Compound; Symmetry; Case; Theory; Remark; Result
amorphous ternary oxide containing indium and zinc in a mole ratio of 1 to 1; -; "In atom (bonded to 5 O and 1 H; to 6 O without the defect; 1.95 Å from the defect) at an O vacancy holding two H (charge 0; as two H on metals; the missing O was bonded to 3 In; nearest metals In at 1.9 Å, In at 2.3 Å, In at 2.4 Å, Zn at 3.2 Å and Zn at 3.3 Å)"; HSE06 on r2SCAN geometries; "such values missed their lab check, which had only other elements; a learned potential made the glass; includes a lasting rearrangement of the glass"; quadrupole coupling C_Q of ¹¹⁵In 104 MHz
protonolysis reaction RuO(OH)2F2(g) + H2O(g) → RuO(OH)3F(g) + HF(g); -; -; ωB97X-D3(BJ); -; "reaction entropy at 298 K and 1 bar -8.2 J/(mol K); zero-point contribution to the reaction enthalpy 1.4 kJ/mol"
substrate-free HfO2 film 8 cation layers thick, cut parallel to the (011) plane of the monoclinic P21/c crystal; -; after adsorption of 5 H2O per 37 Å² on each of the two surfaces; r2SCAN+rVV10; not checked against measurements; mean Bader charge of H2O bound to no cations (at the surface) -0.02 e
silver (111) surface, bare before adsorption, with 1.2 × 10¹⁴ S atoms/cm² adsorbed; -; reaction 1/2 S2(g) → S(surface), simulation cell with a 0.86 nm² cross-section parallel to the surface; rev-vdW-DF2//r2SCAN+rVV10; r2SCAN+rVV10 missed its lab check; mean reaction energy (from zero up to this coverage) -1.25 eV
bare Co(0001); -; "band of the skeletal bend at C bonded to two C, Co and N (mixed with the Co-C stretch of C bonded to two C, Co and N; the highest in wavenumber of 3 such; one mode per cell) at the reacting site after the step aniline → NHPh* + H* (aniline dissociates at a bond to H), 0.8 nm² cell"; GGA-PBEsol; "not checked against measurements; the product may have lower forms"; infrared intensity (per cell, field normal to the surface) 0.0 km/mol
tantalum mononitride (TaN); P-62m, no. 189; substitutional W on the Ta site (WTa), energetically preferred site among the inequivalent ones; PBEsol on r2SCAN geometries; "not checked against measurements; may not be converged with the cell's size"; solution energy (against bulk W and bulk Ta) 1.84 eV
amorphous indium gallium zinc oxide with an atomic ratio of In:Ga:Zn = 5:1:6; -; "Zn atom (bonded to 4 O; 3.45 Å from the defect) at an O vacancy with one H 2.7 Å away (charge -1; as H on metal; the missing O was bonded to 1 In and 3 Zn; the metals nearest to the vacant site are Zn at 1.6 Å, Zn at 1.8 Å, In at 2.0 Å, Zn at 2.2 Å and Zn at 3.1 Å)"; r2SCAN meta-GGA; "not checked against measurements; a learned potential made the glass; it may ionize in a larger cell; metals trap two of the electrons, and in HSE06 such forms are almost never as stable as charge +1; without the cell's charged background, about 0.2 eV higher per unit of positive charge; with the core hole its sign may differ"; "initial-state Zn 1s binding-energy shift (relative to its element's mean in the defect-free film) 0.07 eV; initial-state Zn 1s binding-energy shift (relative to the same atom without the defect) 0.07 eV"
amorphous In-Ga oxide (In:Ga = 1:5); -; O atom (bonded to 1 In and 2 Ga at 1.91 to 2.13 Å), defect-free, quenched sample 8; HSE06 on r2SCAN geometries; "such values missed their lab check; a learned potential made the glass"; quadrupole coupling C_Q of ¹⁷O 6.96 MHz